Computed values

| Compound | Symmetry | Case | Theory | Remark | Result |
|---|---|---|---|---|---|
| CrCuSrAs<sub>2</sub> | I-4m2, no. 119 | - | WC | - | electronic density of states near the Fermi level (within about 0.2 eV) 0.424 states/eV per atom; degree of spin polarisation around E<sub>F</sub> 98.10 %; largest on-site spin moment 2.972 μ_B |
| Ga<sub>3</sub>VTi<sub>4</sub> | I4/mcm, no. 140 | (101) surface plane, 11.0 Å thin film | r²SCAN | doubtful | electronic density of states near the Fermi level (within about 0.2 eV) 0.665 states/eV per atom; degree of spin polarisation around E<sub>F</sub> 9.22 %; largest on-site spin moment 1.982 μ_B |
| La5Ag4Cu | P4/mmm | (110) surface, 5.2 Å film | HSE | - | electronic density of states near the Fermi level (within about 0.2 eV) 1.104 states/eV per atom |
| AuPd<sub>2</sub>Sc<sub>3</sub>Mg<sub>3</sub> | - | film, in (10-10) orientation,, film thickness ~12 Å, plane indexed on the ordered lattice, Cd replacing the outermost Mg atoms | GAM | - | electronic density of states near the Fermi level (within about 0.2 eV) 0.938 states/eV per atom |
| Mo<sub>3</sub>WNb | I4mm, no. 107 | (100) surface plane, 6.3 Å thin film | HSE | - | electronic density of states near the Fermi level (within about 0.2 eV) 0.698 states/eV per atom |
| Co<sub>2</sub>Fe<sub>6</sub>N | - | film, in (101) orientation,, film thickness ~8 Å, plane indexed on the ordered lattice, Mn replacing the outermost Co atoms | r²SCAN | - | electronic density of states near the Fermi level (within about 0.2 eV) 0.548 states/eV per atom; degree of spin polarisation around E<sub>F</sub> -34.39 %; largest on-site spin moment 4.176 μ_B |
| Zn<sub>4</sub>Au<sub>3</sub>Mg | C2/m, no. 12 | (010) surface plane, 3.6 Å thin film | GGA-PBEsol | doubtful | electronic density of states near the Fermi level (within about 0.2 eV) 0.349 states/eV per atom |
| SrCa2Ga | P4/mmm | - | OFR2 | - | electronic density of states near the Fermi level (within about 0.2 eV) 0.945 states/eV per atom; ⟨v<sub>F</sub>⟩ 3.671 10⁵ m/s |
| V<sub>2</sub>Ti<sub>2</sub>CN<sub>3</sub> | R-3m, no. 166 | (11-20) surface plane, 4.4 Å thin film | HSE | - | electronic density of states near the Fermi level (within about 0.2 eV) 0.310 states/eV per atom |
| In<sub>2</sub>AgNi | Imm2, no. 44 | (010) surface plane, 10.8 Å thin film | mBEEF | doubtful: the cell's symmetry or starting geometry may have kept it from a lower structure | electronic density of states near the Fermi level (within about 0.2 eV) 0.427 states/eV per atom |
| BiAu<sub>3</sub>Mg<sub>2</sub> | P4/mmm, no. 123 | (110) surface plane, 4.7 Å thin film | HSE12s | doubtful | electronic density of states near the Fermi level (within about 0.2 eV) 0.483 states/eV per atom |
| InTi<sub>2</sub>N MAX phase | - | (10-10) surface plane, 13.2 Å thin film | HSE | - | electronic density of states near the Fermi level (within about 0.2 eV) 0.487 states/eV per atom |